DFT results

the reaction SiBrCH3* → SiCH3* + Br* on Si/Ti-terminated C54-TiSi2(131) (axes a < b < c)
functional: rev-vdW-DF2
Si-Br distance in the transition state (breaking bond): 2.61 Å
magnitude of the transition state's imaginary frequency (rigid slab): 40 cm-1
net Bader charge on the adsorbate in the transition state: -0.41 e
zero-point correction to the forward barrier: 0.00 eV